Crystal & Symmetry & Functional & Result \\
\hline
K2FeIrO6 & Fm-3m & r2SCAN+U & O-site V_zz 9.04 ×10²¹ V/m²; η of the EFG at O 0.04; unsigned quadrupole coupling constant (QCC) of O 5.59 MHz; highest O NQR frequency 1.68 MHz \\
Mn2CoGaN & C2/m & r2SCAN meta-GGA & N-site V_zz 1.14 ×10²¹ V/m²; η of the EFG at N 0.23; unsigned quadrupole coupling constant (QCC) of N 0.564 MHz; highest N NQR frequency 0.455 MHz \\
LaAgAs & P63/mmc & r2SCAN meta-GGA & As-site V_zz -8.43 ×10²¹ V/m²; η of the EFG at As 0.00; unsigned quadrupole coupling constant (QCC) of As 63.4 MHz; highest As NQR frequency 31.7 MHz \\
Ti5Ga2Si2 & Cmce & r2SCAN meta-GGA & Ga-site V_zz 7.69 ×10²¹ V/m²; η of the EFG at Ga 0.15; unsigned quadrupole coupling constant (QCC) of Ga 31.8 MHz; highest Ga NQR frequency 16.0 MHz; Si-site V_zz 1.29 ×10²¹ V/m²; η of the EFG at Si 0.06 \\
Zr3PtC & Imma & r2SCAN meta-GGA & C-site V_zz -0.38 ×10²¹ V/m²; η of the EFG at C 0.10 \\
Y2MgF8 & C2/m & r2SCAN meta-GGA & Y-site V_zz 8.22 ×10²¹ V/m²; η of the EFG at Y 0.72; Mg-site V_zz -2.11 ×10²¹ V/m²; η of the EFG at Mg 0.23; unsigned quadrupole coupling constant (QCC) of Mg 10.1 MHz; highest Mg NQR frequency 3.01 MHz \\
CaNi4Ag & F-43m & r2SCAN meta-GGA & Ca-site V_zz 0.00 ×10²¹ V/m²; Ni-site V_zz 0.19 ×10²¹ V/m²; η of the EFG at Ni 0.00; unsigned quadrupole coupling constant (QCC) of Ni 0.757 MHz; highest Ni NQR frequency 0.378 MHz; Ag-site V_zz 0.00 ×10²¹ V/m² \\
TlFeCl5 & P-1 & r2SCAN+U+rVV10 & Fe-site V_zz -3.33 ×10²¹ V/m²; η of the EFG at Fe 0.76 \\